DFT results

[SevenNet-0 (machine-learned potential)] tetragonal ZnHgS2 (No. 115), uniaxial strain ∥ [100]: +1.5%: E_strained − E_unstrained = 0.890 meV/atom, uniaxial stress (+ tensile, − compressive) = 0.805 GPa
[GFN1-xTB (tight binding)] tetragonal Sn2Si3Ge5 (No. 119), uniaxial strain ∥ [110]: -1.6%: E_strained − E_unstrained = 1.280 meV/atom, uniaxial stress (+ tensile, − compressive) = -1.017 GPa